Computed values

Within HSE06 hybrid DFT, InSiS₃ [P3̄1m, no. 162] is found to have a calculated Eg of 2.01 eV.

Within r2SCAN meta-GGA, Zr₅C₃As₂ [R3̄m, no. 166] is found to have a G of 116 GPa and a Young's modulus E of 286 GPa.

Within r²SCAN+rVV10, ScIn2Se4 [R-3m] is found to have a net magnetization of 0.00 μB/atom.

Within r²SCAN+DMFT at 600 K with a fixed double counting, paramagnetic, with an assumed rate for phonons, CrCoSi [Pnma, no. 62] is found to have a dc resistivity ρ at T = 600 K (DMFT) of 262 micro-ohm cm and a DMFT Seebeck coefficient at 600 K of -16.1 μV K⁻¹.

Within r2SCAN meta-GGA, ordered V₅Ge₁.₅Si₁.₅ [Fmm2, no. 42] is found to have an E_f of -0.50 eV atom⁻¹.

Within r2SCAN meta-GGA, beta-NaFeO2-type MgSnN₂ is found to have a BTE-calculated LTC along the a axis at 300 K using r2SCAN of 44.32 W m⁻¹ K⁻¹, a lattice thermal cond. κ_latt ∥ b (T = 300 K, r2SCAN, Boltzmann eq.) of 42.87 W m⁻¹ K⁻¹, a r2SCAN BTE lattice thermal conductivity along c at 300 K of 49.38 W m⁻¹ K⁻¹, a cutoff MFP giving half of the total lattice thermal conductivity at 300 K by the BTE with the r2SCAN meta-GGA of 394.7 nm, a direction-averaged phonon thermal conductivity of the isotopically pure crystal at 300 K from the Boltzmann transport equation with r2SCAN of 50.39 W m⁻¹ K⁻¹ and a four-phonon contribution to the total scattering rate of heat-carrying phonons at 300 K (BTE, r2SCAN) of 2.0 %.

In experiments on K2MnV4O12 (P21/c), the density is 2.84 g/cm³ (ronneburgite, single crystal, directly measured). Within r²SCAN+U, K2MnV4O12 [P21/c] is found to have a crystallographic density Dx of 2.87 g cm⁻³ and a formation energy ΔEcp relative to the most competing phases of -8 meV/atom.

Within r²SCAN+U, monoclinic CoV₂O₆ (remark: without scattering by spins) is found to have a BTE-calculated LTC along the a axis at 300 K using r2SCAN+U of 3.99 W m⁻¹ K⁻¹, a κ_lat,b (300 K, BTE, r²SCAN+U) of 6.73 W m⁻¹ K⁻¹, a phonon thermal conductivity in the c direction at 300 K from the BTE with r2SCAN+U force constants of 3.92 W m⁻¹ K⁻¹, a r2SCAN+U Boltzmann-transport lattice thermal conductivity κl along the highest-κ direction at 300 K of 6.73 W m⁻¹ K⁻¹ and an average lattice thermal conductivity of the isotopically pure crystal at 300 K (BTE, r2SCAN+U) of 4.65 W m⁻¹ K⁻¹.

Within optB86b-vdW, MgAl2Si2 [P-3m1] is found to have a net magnetization of 0.00 μB/atom.

As measured, Y2Al (Pnma) has a density of 4.344 g/cm³ (X-ray density). Y₂Al [Pnma, no. 62] was studied in r2SCAN meta-GGA, where its crystallographic density Dx equals 4.24 g cm⁻³, its formation energy ΔEcp relative to the most competing phases equals -3 meV/atom, its E_coh equals 4.28 eV atom⁻¹ and its density of states at the Fermi level equals 0.78 per eV per atom.

Within r2SCAN meta-GGA, the (11-3) surface of Ho2MgTiO6 [P21/c] is found to have a specific surface energy of 1.48 J/m².

Within ensemble Monte Carlo (on r²SCAN's valleys corrected by HSE06), MgCdSe2 [P-4m2] is found to have an electron ⟨v⟩ over the first 50 nm travelled at F = 100 kV/cm of 2.49 10⁷ cm/s and an electron drift velocity at 100 kV/cm of 1.27 10⁷ cm/s.